Simulation summary

With r2SCAN+rVV10, we obtain for AuI(001) [P4₂/ncm] on a SnO₂(100) [P4₂/mnm] substrate a work of separation (WoS) of 0.213 J m-2, a shortest distance across the interface of 3.06 angstrom and a potential step due to the interface dipole of -0.656 eV. Calculations on Sr(0001) [P6₃/mmc] on a FeSi(100) [P2₁3] substrate with r2SCAN+rVV10 (remark: this method failed a lab check: work of separation) yield a work of separation (WoS) of 2.11 J m-2. Calculations on Fm-3m CaTe(100) on F-43m GaP(110) with r2SCAN+rVV10 yield a work of separation (WoS) of 0.314 J m-2, a shortest distance across the interface of 2.79 angstrom and a potential step due to the interface dipole of -0.651 eV. With r2SCAN+rVV10, we obtain for Nd₂O₂S(011̄1) [P3̄m1] on a BaH₂(100) [Pnma] substrate a work of separation (WoS) of 1.16 J m-2, a shortest distance across the interface of 2.36 angstrom and a potential step due to the interface dipole of -0.158 eV. Calculations on Ia-3d Gd3Ga5O12(110) on R-3m CsICl2(10-11) with r2SCAN+rVV10 yield a work of separation (WoS) of 1.14 J m-2, a shortest distance across the interface of 1.95 angstrom and a potential step due to the interface dipole of -1.36 eV. With r2SCAN+rVV10, we obtain for Ag(111) [Fm3̄m] on a Ba₃Nb₂O₈(0001) [R3̄m] substrate, lattice match 2 (remark: this method failed a lab check: work of separation) a work of separation (WoS) of 0.422 J m-2. With r2SCAN+rVV10, we obtain for Ima2 Ba2In2O5(100) on P4/nmm CaHCl(001) a work of separation (WoS) of 0.661 J m-2, a shortest distance across the interface of 2.28 angstrom and a potential step due to the interface dipole of -1.37 eV. Calculations on BaTe₂(100) [I4/mcm] on a Cu₂ZnSiS₄(010) [Pmn2₁] substrate with r2SCAN+rVV10 yield a work of separation (WoS) of 0.450 J m-2, a shortest distance across the interface of 2.55 angstrom and a potential step due to the interface dipole of 0.00622 eV. Calculations on SrCaSi(001) [Pnma] on a MoTe₂(0001) [P6₃/mmc] substrate with r2SCAN+rVV10 yield a work of separation (WoS) of 0.629 J m-2, a shortest distance across the interface of 3.25 angstrom and a potential step due to the interface dipole of -1.73 eV. Calculations on Ru(0001) on NbN(001) (rock salt structure) with r2SCAN+rVV10 yield an interfacial cleavage energy of 3.44 J m-2, a work of adhesion (lesser of the work of separation and twice the metal surface energy) of 3.44 J m-2, a Young's contact angle of 86.5 degrees and an interface distance d_int of 2.17 angstrom. Calculations on Fm-3m Pt(111) on I4/mcm TiSb2(112) with r2SCAN+rVV10 yield a work of separation (WoS) of 3.14 J m-2, a shortest distance across the interface of 2.61 angstrom and a ΔΦ (Pt relative to TiSb₂) of 1.35 eV. Calculations on Li(110) [Im3̄m] on a Co₂MnSi(110) [Fm3̄m] substrate with r2SCAN+rVV10 yield a work of separation (WoS) of 2.07 J m-2, a shortest distance across the interface of 2.41 angstrom and a ΔΦ (Li relative to Co₂MnSi) of -1.44 eV. With r2SCAN+rVV10, we obtain for BP(110) [F4̄3m] on a Ba₂PbO₄(110) [I4/mmm] substrate, lattice match 2 a work of separation (WoS) of 1.84 J m-2, a shortest distance across the interface of 1.32 angstrom and a potential step due to the interface dipole of 0.486 eV. Calculations on Sc₃InN(100) [Pm3̄m] on a TiN(100) [Fm3̄m] substrate with r2SCAN+rVV10 yield a work of separation (WoS) of 1.52 J m-2, a shortest distance across the interface of 2.28 angstrom and a ΔΦ (Sc₃InN relative to TiN) of 0.584 eV. Calculations on Fm-3m ZrB12(100) on P63/mmc Ru(10-11), fit 3 with r2SCAN+rVV10 yield a work of separation (WoS) of 4.76 J m-2, a shortest distance across the interface of 1.96 angstrom and a ΔΦ (ZrB₁₂ relative to Ru) of -0.319 eV. With r2SCAN+rVV10, we obtain for I4/mcm CuAl2(101) on Fd-3m Ge(100) (remark: this method failed a lab check: work of separation) a work of separation (WoS) of 1.63 J m-2.